Within r2SCAN shifted to the HSE06 gap, Ag2VO3F (space group P21/c) is found to have a principal index of refraction at λ = 589 nm with vibration direction 7° from c of 2.35, a refractive index n_b at 589 nm of 2.44 and a 589 nm index of refraction with vibration direction approximately normal to (100) of 2.44.
Within r2SCAN+U, BiMnGaO5 (space group Pbam, no. 55) is found to have a highest spin moment in any atom-centred sphere of 2.60 μB, an average spin splitting within 1 eV below the valence band maximum of 0.017 eV, a mean spin-splitting energy over the first 1 eV of the unoccupied bands of 0.012 eV and an energy by which the best altermagnetic configuration is favored over the best non-altermagnetic one of 0.1 meV per magnetic atom.
La3Rh2Ir (space group C2/m, no. 12) was studied in r2SCAN, where its La 5d orbital occupancy per atom equals 2.1, its lanthanum 5d band centre (filled states only, Fermi level at zero) equals -2.38 eV, its La 4f orbital occupancy per atom equals 0.2, its lanthanum 4f band centre (filled states only, Fermi level at zero) equals -2.02 eV, its Rh 4d orbital occupancy per atom equals 8.4 and its rhodium 4d band centre (filled states only, Fermi level at zero) equals -2.23 eV.
Within r2SCAN+rVV10, In4SnTe5 (space group I4/mmm, no. 139) is found to have an intensity reflection coefficient at 450 nm of 59 %, an intensity reflection coefficient at 550 nm of 53 %, an intensity reflection coefficient at 633 nm of 42 % and an intensity reflection coefficient at 650 nm of 39 %.
Within r2SCAN, Ti2NbSnN (space group Cmcm, no. 63) is found to have a bulk modulus B_0 of 157 GPa.
PtAuGa (space group Imm2, no. 44) was studied in r2SCAN, where its intensity reflection coefficient at 450 nm equals 55 %, its intensity reflection coefficient at 550 nm equals 56 %, its intensity reflection coefficient at 633 nm equals 60 % and its intensity reflection coefficient at 650 nm equals 60 %.
Within r2SCAN+rVV10, Sm2TmIn3Se6 (space group C2/m, no. 12) is found to have a conduction-band effective mass of 0.72 mₑ.
TiNbSn (space group P63/mmc) was studied in r2SCAN, where its mean Ti Bader volume equals 11.8 Å3, its mean Nb Bader volume equals 18.7 Å3 and its mean Sn Bader volume equals 24.7 Å3.
Within r2SCAN shifted to the HSE06 gap, dipotassium rhodizonate (KC3O3) is found to have a static refractive index n(0) of 2.21, a high-frequency dielectric constant of 4.90, a refractive index n (λ = 589 nm) of 3.15, a Δn(λ → ∞) of 1.035, a 589 nm birefringence of 3.024 and a direct absorption onset at α = 1 μm⁻¹ of 1.88 eV.
Within r2SCAN, BaCoRuP2 (space group I-4m2, no. 119) is found to have a Ba 5p orbital occupancy per atom of 6.0, a barium 5p band centre (filled states only, Fermi level at zero) of -14.22 eV, a Co 3d orbital occupancy per atom of 8.0, a cobalt 3d band centre (filled states only, Fermi level at zero) of -2.13 eV, a Ru 4d orbital occupancy per atom of 7.5 and a ruthenium 4d band centre (filled states only, Fermi level at zero) of -3.54 eV.
EuHgSnS4 (space group Ama2, no. 40) was studied in r2SCAN+rVV10, where its bandgap pressure coefficient α_P equals 33.0 meV/GPa, its calculated band gap volume deformation potential equals -1.34 eV, its calculated a_V (lowest direct gap) equals -1.34 eV, its volume scaling exponent of the magnetic moment equals 0.05 and its bulk modulus of elasticity equals 40.5 GPa.
Rb2CuRhBr6 (space group P-3m1) was studied in r2SCAN+rVV10, where its average Bader charge of Rb equals 0.86 e, its average Bader charge of Cu equals 0.65 e, its average Bader charge of Rh equals 0.70 e and its average Bader charge of Br equals -0.51 e.
NbIrP (space group Pnma, no. 62) was studied in r2SCAN, where its mean Nb Bader volume equals 12.9 Å3, its mean Ir Bader volume equals 16.9 Å3 and its mean P Bader volume equals 13.4 Å3.
Within r2SCAN, YPtAl (space group Pnma, no. 62) is found to have a g(E_F) of 0.47 per eV per atom.
ZnInAlO4 (space group Cmcm, no. 63) was studied in r2SCAN, where its magnitude of e²qQ/h at the In site equals 142 MHz, its highest NQR transition frequency for In equals 23.7 MHz, its principal EFG component V_zz at the Al site equals 1.53 ×10²¹ V/m², its Al-site field-gradient asymmetry parameter equals 0.73, its magnitude of e²qQ/h at the Al site equals 5.43 MHz and its highest NQR transition frequency for Al equals 1.50 MHz.
Within r2SCAN, Li2AcInO4 (space group I-42m, no. 121) is found to have a principal EFG component V_zz at the Li site of 0.39 ×10²¹ V/m², a Li-site field-gradient asymmetry parameter of 0.00, a magnitude of e²qQ/h at the Li site of 0.372 MHz, a highest NQR transition frequency for Li of 0.186 MHz, a principal EFG component V_zz at the In site of 0.41 ×10²¹ V/m² and an In-site field-gradient asymmetry parameter of 0.00.
Within r2SCAN, Sc2TiSnC (space group P4/mmm) is found to have a plasma frequency of 2.74 eV, a v_F,rms of 3.16 ×10⁵ m/s, a resistivity–mean free path product (ρλ) of 21.4 ×10⁻¹⁶ Ω m², a lowest plasma frequency ω_p of 2.45 eV, a maximum plasma frequency of 3.24 eV and a product of bulk resistivity and mean free path (ρ_0λ) along the optimal axis of 15.4 ×10⁻¹⁶ Ω m².
Na2BaNb2O7 (space group Imm2, no. 44) was studied in HSE06, where its calculated band gap equals 3.86 eV.
Within r2SCAN, Hf4CN2 (space group C2/m) is found to have a lightness in the CIE L*a*b* color space of 73, a color coordinate a* of 0.00, a CIELAB b* of 8 and a CIE 1976 a,b chroma of 8.
Within r2SCAN, Ca4MgF10 (space group I4/m, no. 87) is found to have an effective mass of electrons in the (001) plane of 0.58 mₑ and an electron effective mass m_e* along the c direction of 0.57 mₑ.
Ba10CuZn4W5O30 (space group P-1, no. 2) was studied in r2SCAN+U, where its hull distance equals 4 meV per atom and its calculated density equals 7.66 g/cm³.
Within r2SCAN, PrRu2Ge2 (space group I4/mmm) is found to have a g(E_F) of 0.41 per eV per atom.
Cu2Ga2TeSe3 (space group C2) was studied in r2SCAN + SOC, where its valence-band Δ_SO equals 0.24 eV, its SOC-induced valence-band spin splitting equals 7 meV, its spin-splitting parameter α of the valence band equals 0.48 eV Å, its spin-orbit-induced spin splitting in the conduction band equals 3 meV and its CB spin-splitting coefficient α equals 0.47 eV Å.
Mn2TiSe6 (space group C2/m, no. 12) was studied in r2SCAN+rVV10, where its elastic modulus c11 equals 38.0 GPa, its elastic modulus c12 equals 17.5 GPa, its elastic modulus c13 equals 35.1 GPa, its elastic modulus c22 equals 107 GPa, its elastic modulus c23 equals 16.1 GPa and its elastic modulus c33 equals 54.5 GPa.